Si [Ia-3], -2% biaxial strain in the (001) plane / PET-OMAD-S (machine-learned potential) / strain energy 7.312 meV per atom / average in-plane stress (σ_xx + σ_yy)/2 (tensile > 0) -3.307 GPa
ordered Hf0.5Zr0.5O2 [Pc], +1% isotropic strain within the (010) plane / DFT (PBEsol) / strain energy 1.837 meV per atom / average in-plane stress (σ_xx + σ_yy)/2 (tensile > 0) 2.561 GPa
FeNiB [Ima2], -1.2% uniaxial strain along [010] / PET-OMat-S (machine-learned potential) / strain energy 1.105 meV per atom / uniaxial stress (tension positive) -3.387 GPa
SiGe [Pmm2], -1.5% biaxial strain in the (001) plane / r2SCAN meta-GGA / strain energy 5.038 meV per atom / average in-plane stress (σ_xx + σ_yy)/2 (tensile > 0) -2.569 GPa
ordered Sn0.25Si0.75 [R3m], -1.5% isotropic strain within the (0001) plane / PET-OMAD-S (machine-learned potential) / strain energy 4.754 meV per atom / average in-plane stress (σ_xx + σ_yy)/2 (tensile > 0) -2.241 GPa
4H-Ge [P63/mmc], -4.5% biaxial strain in the (0001) plane / rSCAN / strain energy 60.20 meV per atom / average in-plane stress (σ_xx + σ_yy)/2 (tensile > 0) -10.11 GPa
zinc metasilicate [Ibam], -2% isotropic strain within the (100) plane / MACE-MPA-0 (machine-learned potential) / strain energy 4.841 meV per atom / average in-plane stress (σ_xx + σ_yy)/2 (tensile > 0) -2.527 GPa
ordered In0.25Ga0.5Al0.25As [P-4m2], -3.6% uniaxial deformation along [100] / PBE+D3(BJ) / strain energy 10.57 meV per atom / uniaxial stress (tension positive) -3.808 GPa
silicon dioxide [P6_522], -0.75% uniaxial deformation along [0001] / BKS (force field) / strain energy 0.292 meV per atom / uniaxial stress (tension positive) -0.632 GPa
cadmoselite (cadmium selenide), +0.8% isotropic strain within the (11-20) plane / DFT (PBE) / strain energy 0.787 meV per atom / average in-plane stress (σ_xx + σ_yy)/2 (tensile > 0) 0.527 GPa
Pt3NiGe2Si2 [Pm], +3% shear strain between [010] and [100] / SevenNet-0 (machine-learned potential) / strain energy 1.268 meV per atom / tangential stress 0.882 GPa
ordered W0.5Mo0.5SSe [Cm], -0.5% isotropic strain within the (100) plane / DFT-LDA / strain energy 0.766 meV per atom / average in-plane stress (σ_xx + σ_yy)/2 (tensile > 0) -1.351 GPa